crystal & space group & system & method & remark & empty surface states below conduction bottom [eV] & tensile surface stress averaged over directions [N/m] \\
\hline
triclinic silver manganese phosphate (AgMnPO$_4$) & #2 & (011) face, top layer 4 O, then Mn & r²SCAN+U & - & 0.29 & 1.8 \\
Tutton salt Cs$_2$Cr(SO$_4$)$_2$·6H$_2$O(10$\bar{2}$) & - & top layer H, then O, a half layer of H, a half layer of H, H and O & r²SCAN+U & - & 0.28 & 0.4 \\
FeAuF6 & R-3 & (11-20) surface, ending in F over F and F & r²SCAN+U & - & 0.28 & 0.5 \\
rhombohedral molybdenum trifluoride (MoF$_3$) & #167 & (01$\bar{1}$2) face, top layer a half layer of F, then F and Mo & r²SCAN+U & - & 0.28 & 1.4 \\
YAg3Te3 & R-3 & (2-1-16) surface, ending in Ag2Te2 over AgTe & r²SCAN+rVV10 & - & 0.14 & -0.1 \\
monoclinic Sr$_2$Cu(BO$_3$)$_2$(10$\bar{1}$) & #14 & top layer O (out of BO), then Sr, B (out of BO) and O & DFT-r2SCAN & - & 0.94 & -0.2 \\
tetragonal In$_2$AlP$_3$(116) & #119 & top layer In$_2$AlP$_3$, then In$_2$AlP$_3$ & DFT-r2SCAN & - & 0.30 & 0.5 \\
TlTaS3 & Pnma & (100) surface, ending in Tl (out of TlS) over S, half a plane of S, Ta, TlS, S (out of TlS) and Ta & DFT-r2SCAN & - & 0.29 & 0.1 \\
tetragonal WMo$_2$O$_6$(001) & #136 & top layer Mo, then 2 O & r²SCAN+U & - & 0.28 & -0.3 \\
rhombohedral Sr$_4$PdO$_6$(11$\bar{2}$0) & #167 & top layer 2 Sr, then 2 O & DFT-r2SCAN & - & 0.14 & 0.7 \\
orthorhombic Ba$_6$Bi$_2$Te$_3$O$_{18}$(011) & #71 & top layer Ba, then O and 2 O & DFT-r2SCAN & - & 0.21 & 1.1 \\
Ba2Hf3O8 & C2/m & (31-1) surface, ending in O over O and Hf & DFT-r2SCAN & - & 0.11 & 0.3 \\
orthorhombic lead bromide(100) & - & top layer Br, then Br and Pb & r²SCAN+rVV10 & - & 0.23 & 0.6 \\
tetragonal BeSiSb$_2$(110) & #122 & top layer Sb, then BeSi & r²SCAN+rVV10 & - & 0.50 & 0.6 \\
orthorhombic distrontium cuprate (Sr$_2$CuO$_3$) & #71 & (101) face, top layer Sr, then O & DFT-r2SCAN & The ionisation energy lies outside the usual range, so it may be wrong & 0.27 & 0.3 \\
TlBaVO4 & Pnma & (101) surface, ending in 2 O over Tl & DFT-r2SCAN & - & 0.11 & 0.5 \\
orthorhombic CdBeS$_2$(110) & #26 & top layer CdBeS, then S & DFT-r2SCAN & - & 0.11 & 0.3 \\
monoclinic CoAl$_4$B$_2$O$_{10}$(100) & #14 & top layer a half layer of Co, then O & r²SCAN+U & - & 1.50 & 2.0 \\
CsDyCdTe3 & Cmcm & (021) surface, ending in half a plane of Dy over Te & r²SCAN+rVV10 & 4f levels left out & 0.13 & 0.1 \\
cuprite (cuprous oxide) & - & (110) face, top layer a half layer of Cu, then CuO & DFT-r2SCAN & - & 0.17 & 1.0 \\
β-copper pyrovanadate(001) & #15 & top layer Cu, then O & DFT-r2SCAN & - & 0.36 & -1.2 \\
orthorhombic barium nickel fluoride (BaNiF$_4$) & #36 & (110) face, top layer F, then Ba & r²SCAN+U & - & 0.69 & 0.4 \\
trigonal barium manganese niobate (Ba$_3$MnNb$_2$O$_9$) & #164 & (0001) face, top layer a half layer of Mn, then Ba & r²SCAN+U & - & 0.78 & -0.6 \\
triclinic IrP$_3$O$_9$(001) & #2 & top layer a half layer of Ir, then O & DFT-r2SCAN & - & 2.43 & 0.0 \\